Calculated properties

HSE06 predicts that the complex formed by an interstitial H atom and Zr at the Al position in wurtzite aluminium nitride (charge +1, spin 1/2, about Cs symmetry, nucleus: Al with 4 N at 1.88 to 1.90 Å, 4.06 Å from the atom with the most spin) (remark: this charge is never the stable one; the isotropic part lacks core polarization) has a ²⁷Al isotropic hyperfine coupling constant of 19.3 MHz and an axial part b of the aluminum-27 hyperfine interaction (A∥ = A_iso + 2b) of 2.19 MHz.